Simulation summary

We ran DFT-r2SCAN on tetragonal intermetallic Ba₂Pt₃ZnGa₄ (space group No. 115) and found that its mean Bader charge (Ba) is 1.29 e, its mean Bader charge (Pt) is -1.26 e, its mean Bader charge (Zn) is -0.05 e and its mean Bader charge (Ga) is 0.31 e.
We ran DFT-r2SCAN on monoclinic K₃Na₂InO₄ (potassium sodium indium oxide) (space group No. 14) and found that its mean electron mass is 0.42 m_e.